CaSeF6 [R-3, No. 148] by DFT-r2SCAN → bulk-to-shear modulus ratio 0.80, longitudinal elastic wave velocity (vl) 3.13 km/s, transverse elastic wave velocity vt 2.14 km/s, mean sound speed 2.33 km/s, Debye temperature (ΘD) 279 K, minimum lattice contribution to the thermal conductivity 0.67 W m-1 K-1
Sn5F12 [P21/c, No. 14] by DFT-r2SCAN → bulk-to-shear modulus ratio 1.12, longitudinal elastic wave velocity (vl) 2.33 km/s, transverse elastic wave velocity vt 1.49 km/s, mean sound speed 1.63 km/s, Debye temperature (ΘD) 190 K, minimum lattice contribution to the thermal conductivity 0.45 W m-1 K-1
Pt2Sc2O7 [Fd-3m, No. 227] by DFT-r2SCAN → bulk-to-shear modulus ratio 1.95, longitudinal elastic wave velocity (vl) 6.81 km/s, transverse elastic wave velocity vt 3.76 km/s, mean sound speed 4.19 km/s, Debye temperature (ΘD) 563 K, minimum lattice contribution to the thermal conductivity 1.6 W m-1 K-1
Ni5ZnGa4 [P4/mmm, No. 123] by DFT-r2SCAN (remark: metallic, and in good metals electrons carry most of the heat) → bulk-to-shear modulus ratio 3.75, longitudinal elastic wave velocity (vl) 5.16 km/s, transverse elastic wave velocity vt 2.29 km/s, mean sound speed 2.58 km/s, Debye temperature (ΘD) 337 K, minimum lattice contribution to the thermal conductivity 1.0 W m-1 K-1
SrLa2TiN4 [Cmcm, No. 63] by DFT-r2SCAN → bulk-to-shear modulus ratio 2.46, longitudinal elastic wave velocity (vl) 5.33 km/s, transverse elastic wave velocity vt 2.74 km/s, mean sound speed 3.07 km/s, Debye temperature (ΘD) 350 K, minimum lattice contribution to the thermal conductivity 0.89 W m-1 K-1
LaMnSbO [P4/nmm, No. 129] by DFT-r2SCAN → bulk-to-shear modulus ratio 1.77, longitudinal elastic wave velocity (vl) 4.23 km/s, transverse elastic wave velocity vt 2.40 km/s, mean sound speed 2.67 km/s, Debye temperature (ΘD) 285 K, minimum lattice contribution to the thermal conductivity 0.65 W m-1 K-1
VAl28 [I-43m, No. 217] by DFT-r2SCAN (remark: metallic, and in good metals electrons carry most of the heat) → bulk-to-shear modulus ratio 4.01, longitudinal elastic wave velocity (vl) 6.37 km/s, transverse elastic wave velocity vt 2.76 km/s, mean sound speed 3.11 km/s, Debye temperature (ΘD) 366 K, minimum lattice contribution to the thermal conductivity 1.0 W m-1 K-1
ZrTa5Nb4 [P4/mmm, No. 123] by DFT-r2SCAN (remark: metallic, and in good metals electrons carry most of the heat) → bulk-to-shear modulus ratio 3.55, longitudinal elastic wave velocity (vl) 4.40 km/s, transverse elastic wave velocity vt 1.99 km/s, mean sound speed 2.24 km/s, Debye temperature (ΘD) 252 K, minimum lattice contribution to the thermal conductivity 0.67 W m-1 K-1